Formula; Space group; Case; Theory; Remark; Result
HfSe2; -; sheet; RPBE; -; electron affinity 4.9 eV
InN3ScY; Imm2; -; PET-OMAD-S (machine-learned potential); -; energy relative to the C2/m order with 71% unlike pairs -12.28 meV/atom
ordered Sn0.1Ge0.6Si0.3; Cm; ε_[100] = -1.2%, uniaxial; GGA-PBEsol; -; "lattice constant a 13.15 Å; lattice constant b 4.018 Å; lattice constant c 9.839 Å; density 4.669 g/cm³; mean distance to the nearest neighbour 2.415 Å; shortest distance from Ge to its first shell of neighbours 2.377 Å"
GeHfN2; R-3m; -; optB88-vdW; without LO-TO splitting; top optical phonon 559 cm⁻¹
GeSi3; P-4m2; +3.6% biaxial strain in the (100) plane, other dimensions held; GFN1-xTB (tight binding); -; lowest optical phonon at the zone centre (negative if imaginary) 111.4 cm⁻¹
BiK2NbO6; Fm-3m; -; MACE-MPA-0 (machine-learned potential); without LO-TO splitting; top optical phonon 746 cm⁻¹
CuLu3S3Te2; P-62m; -; LDA; -; energy of formation -1.0 eV per atom
N4NbTi2Zr; P2/m; -; rev-vdW-DF2; -; density of states within about 0.2 eV of the Fermi level 0.427 states/eV per atom